DFT results

Compound  System  Functional  Remark  ⁶⁷Zn NMR quadrupolar coupling parameter C_Q [MHz]  Electric field gradient asymmetry parameter
glassy InGaZnO4  Zn atom (bonded to 5 O; 3.00 Å from the defect) at interstitial H (charge -1; as H on metal; nearest metals In at 1.8 Å, In at 2.0 Å, Ga at 2.7 Å, Zn at 2.7 Å and Zn at 3.0 Å)  r2SCAN  such values missed their lab check; a learned potential made the glass; usually not the lowest form at this charge; includes a lasting rearrangement of the glass  29.7  0.61